First-principles data

| formula | space group | case | functional | remark | result |
|---|---|---|---|---|---|
| Cu | Fm-3m | Bi on Cu's site at the 1/2⟨110⟩ edge dislocation, Burgers vector 1/2⟨110⟩, line along ⟨112⟩, glide plane (111), one defect per 8.7 Å of line | DFT (PBEsol) | - | Bi nearest-neighbour distance in bulk 2.65 Å; Lowdin charge of Bi, bulk -0.74 e |
| interstitial Bi atom in organosilicate glass (SiCOH) with CH3:Si = 1:1 | - | charge -1, mean over cells' lowest sites | DFT (r2SCAN) | this method missed its lab check; the glass is a bond-switching model | distance from Bi to its nearest neighbor 2.32 Å |
| Ge (germanium) | Fd-3m | Bi dopant on the Ge lattice site at the Shockley partial with 30° between its line and Burgers vector, Burgers vector 1/6⟨112⟩, line along ⟨110⟩, glide plane (111), core structure: glide set, with its core atoms paired along the line, one defect per 16.1 Å of line | DFT (r2SCAN) | - | Bi nearest-neighbour distance at the dislocation core (q = +1) 2.67 Å; Löwdin atomic charge of Bi at the dislocation core (defect charge state +1) 0.32 e; lowest-energy site to core center distance (q = +1) 3.3 Å; excess Voronoi volume, in the undecorated dislocation core, of the lowest-energy site for defect charge +1 4.3 % |